DFT results

r²SCAN run on amorphous oxide with a metal composition of In:Ga:Zn = 2:1:2, In atom (bonded to 4 O; 3.61 Å from the defect) at an O vacancy with one H 2.1 Å away (charge -1; as H on metal; the missing O was bonded to 3 In and 1 Zn; the metals nearest to the vacant site are Zn at 1.7 Å, In at 1.7 Å, In at 2.1 Å, In at 2.6 Å and Zn at 3.6 Å) (remark: not checked against measurements; a learned potential made the glass; it may ionize in a larger cell; metals trap two of the electrons, and in HSE06 such forms are almost never as stable as charge +1; without the cell's charged background, about 0.2 eV higher per unit of positive charge; with the core hole its sign may differ) finished: initial-state In 1s core-level binding energy shift relative to the In average in the defect-free film = 0.15 eV, defect-induced initial-state shift in the In 1s binding energy of the same atom = -0.26 eV
r²SCAN run on amorphous In-Zn oxide (In:Zn = 1:2), In atom (bonded to 6 O; 3.12 Å from the defect) at an O vacancy with one H 4.2 Å away (charge -1; as H on metal; the missing O was bonded to 2 In and 2 Zn; the metals nearest to the vacant site are In at 1.6 Å, Zn at 2.0 Å, Zn at 2.5 Å, In at 3.1 Å and Zn at 3.3 Å) (remark: not checked against measurements; a learned potential made the glass; it may ionize in a larger cell; metals trap two of the electrons, and in HSE06 such forms are almost never as stable as charge +1; without the cell's charged background, about 0.2 eV higher per unit of positive charge; with the core hole its sign may differ) finished: initial-state In 1s core-level binding energy shift relative to the In average in the defect-free film = -0.36 eV, defect-induced initial-state shift in the In 1s binding energy of the same atom = -0.10 eV
r²SCAN run on amorphous ternary oxide containing indium and gallium in a mole ratio of 2 to 1, In atom (bonded to 5 O; 3.88 Å from the defect) at an O vacancy holding one H (charge +1; as H on metal; the missing O was bonded to 1 In and 2 Ga; nearest metals Ga at 1.9 Å, Ga at 2.5 Å, In at 2.6 Å, In at 2.9 Å and Ga at 3.6 Å) (remark: not checked against measurements; a learned potential made the glass; without the cell's charged background, about 0.2 eV higher per unit of positive charge; with the core hole its sign may differ) finished: initial-state In 1s core-level binding energy shift relative to the In average in the defect-free film = 0.06 eV, defect-induced initial-state shift in the In 1s binding energy of the same atom = -0.11 eV
r²SCAN run on amorphous In-Ga-Zn oxide (In:Ga:Zn = 3:2:1), In atom (bonded to 5 O; 2.74 Å from the defect) at interstitial H (charge -1; as a hydroxyl; nearest metals Zn at 2.4 Å, Zn at 2.6 Å, Ga at 2.7 Å, In at 2.7 Å and In at 3.0 Å) (remark: not checked against measurements; a learned potential made the glass; metals trap two of the electrons, and in HSE06 such forms are almost never as stable as charge +1; includes a lasting rearrangement of the glass; without the cell's charged background, about 0.2 eV higher per unit of positive charge; with the core hole its sign may differ) finished: initial-state In 1s core-level binding energy shift relative to the In average in the defect-free film = 0.01 eV, defect-induced initial-state shift in the In 1s binding energy of the same atom = -0.27 eV
r²SCAN run on amorphous In-Zn oxide (In:Zn = 2:1), In atom (bonded to 5 O; 2.94 Å from the defect) at interstitial H (charge -1; as H on metal; nearest metals Zn at 1.6 Å, Zn at 1.8 Å, Zn at 2.9 Å, In at 2.9 Å and In at 3.1 Å) (remark: not checked against measurements; a learned potential made the glass; usually not the lowest form at this charge; without the cell's charged background, about 0.2 eV higher per unit of positive charge; with the core hole its sign may differ) finished: initial-state In 1s core-level binding energy shift relative to the In average in the defect-free film = -0.42 eV, defect-induced initial-state shift in the In 1s binding energy of the same atom = -0.01 eV